Calculated properties

HSE06 hybrid DFT run on W on Hf's site near the interface of amorphous HfO2 on amorphous SiO2, 0.3 Å into the amorphous HfO2 from interface 2, at a site bonded to 7 O (remark: one site in one model) finished: M_tot (spin) for charge state -3 = 1 μB, W–O bond length, the shortest bond of the W atom, in charge state -3 = 2.035 angstrom, IAO charge of the W atom, charge state -3 = 1.06 e, Hirshfeld spin on the main spin-bearing atom, W, q = -3 = 0.80 μB
HSE06 hybrid DFT run on a Ga vacancy with added 3 H near the interface of Al2O3 on GaN(0001), 0.8 Å into the GaN from interface 1, the Ga face, (0001), of GaN against Al2O3 (remark: one site in one model) finished: M_tot (spin) for charge state +2 = 0.00 μB
HSE06 hybrid DFT run on a Si vacancy near the interface of SiO2 on 4H-SiC(1-100), 1.9 Å into the 4H-SiC from interface 1, at a site bonded to 4 C (remark: one site in one model; the defect moves or rebonds away from this site; its rebonding leaves an atom further out short of a bond) finished: M_tot (spin) for charge state +1 = 1 μB, shortest C-C distance across the vacancy in charge state +1 = 1.55 angstrom, Hirshfeld spin on the main spin-bearing atom, C, q = +1 = 0.45 μB
HSE06 hybrid DFT run on Ga replacing As near the interface between an Al₂O₃ overlayer and cation-terminated In₀.₅Ga₀.₅As(001), 0.7 Å into the In0.5Ga0.5As from interface 2, the lower cation-terminated (001) face of In0.5Ga0.5As against Al2O3, at a site bonded to 2 Ga + 2 In (remark: one site in one model; the defect moves or rebonds away from this site) finished: M_tot (spin) for charge state +1 = 1 μB, Ga–O bond length, the shortest bond of the Ga atom, in charge state +1 = 1.897 angstrom, IAO charge of the Ga atom, charge state +1 = 0.56 e, Hirshfeld spin on the main spin-bearing atom, Ga, q = +1 = 0.25 μB